Simulation summary

r2SCAN on HSE06 geometries run on 4H-silicon carbide, substitutional vanadium impurity at the Si site complexed with a missing C atom, 4H polytype, charge +2, spin 1/2, on the hexagonal site of C and the quasi-cubic site of Si, about Cs symmetry, nucleus: Si with 3 C at 1.84 to 1.86 Å, 2.94 Å from the atom with the most spin (remark: the isotropic part lacks core polarization) finished: isotropic part of the ²⁹Si hyperfine tensor = 12.7 MHz, b(²⁹Si) (A∥ = a + 2b) = -0.98 MHz
PBEsol on HSE06 geometries run on silicon, Zn_Si-Co_i associate, charge 0, spin 1/2, about Cs symmetry, nucleus: Si with 3 Si at 2.33 to 2.35 Å, 1 Co at 2.59 Å and 1 Zn at 2.60 Å, 2.59 Å from the atom with the most spin (remark: the ground state is unsure; may be spin-contaminated; the isotropic part lacks core polarization) finished: isotropic part of the ²⁹Si hyperfine tensor = 4.13 MHz, b(²⁹Si) (A∥ = a + 2b) = 7.16 MHz
PBEsol on HSE06 geometries run on beta-Si3N4 [P63/m], Hg on Si's site, charge -1, spin 1/2, about Cs symmetry, nucleus: Si with 4 N at 1.69 to 1.73 Å, 1.69 Å from the atom with the most spin (remark: the isotropic part lacks core polarization) finished: isotropic part of the ²⁹Si hyperfine tensor = 5.58 MHz, b(²⁹Si) (A∥ = a + 2b) = -1.84 MHz